Calculated properties

rev-vdW-DF2//r2SCAN+rVV10 predicts that the reaction B(C2H5)2* → BC2H5* + H* + C2H4(g) (β-hydride elimination; the group's β H atom goes to a surface Ge atom that is three or more bonds from its site) at the two atoms of one dimer (Ge-B(C2H5)2 and Ge-H) on clean Ge(001)-(2×1) apart from the reaction site (2.56 nm² cell) (remark: not checked against measurements; a spin crossing wasn't calculated; its electronic state is in doubt; the saddle covers only part of the step) has an activation barrier of 1.78 eV and a reverse barrier (from the adsorbed products) of 0.19 eV.

HSE06-D3(BJ)//r2SCAN+rVV10 with a CCSD(T) cluster correction predicts that the etch step (*O)3SiCl + HF(g) + H2O(g) → (*O)2SiClF + *OH + H2O(g) (HF breaking the Si-O back bond, with H2O as the proton's relay) on α-cristobalite SiO2(101) with 4.9 Cl per nm² (1.63 nm² cell) (remark: r2SCAN+rVV10 missed its lab check on barriers) has an activation barrier (from the adsorbed state) of 1.01 eV and a transition-state energy (relative to the separated reactants) of 0.36 eV.

HSE06-D3(BJ)//r2SCAN+rVV10 predicts that the etch step Cl2(g) → Cl (on a further Si and a further Si) + Cl (on the site's own Si), with the surface's Si-Si parted (the first reaction of Cl2 near the Si-Si back bond of (*Si)2SiF2; once the site has reacted with 1 F2) on Si(100)-(2×1), with one F on each dimer atom (1.18 nm² cell) (remark: r2SCAN+rVV10 missed its lab check on barriers; a lower path may exist; another bond may react more easily) has an activation barrier (from the adsorbed state) of 0.58 eV, a transition-state energy (relative to the separated reactants) of 0.37 eV, a reverse barrier of 1.50 eV and an overall barrier (largest rise from any state to a later one) of 0.58 eV.

HSE06-D3(BJ)//r2SCAN+rVV10 with a ωB97M-V cluster correction gives the reaction N-H* + Si3H8 → N-SiH2(SiH3)* + SiH4 (first ligand exchange) on β-Si₃N₄(0001) with NH₂ at 6.0 × 10¹⁴ cm⁻² and NH at 6.0 × 10¹⁴ cm⁻² (1.50 nm² cell) (remark: r2SCAN+rVV10 missed its lab check on barriers; a higher saddle may lie on the way; the saddle covers only part of the step) an activation barrier (from the adsorbed state) of 1.23 eV, a transition-state energy (relative to the separated reactants) of 0.65 eV, a reverse barrier (from the adsorbed products) of 1.78 eV and an overall barrier (largest rise from any state to a later one, desorption included) of 1.23 eV.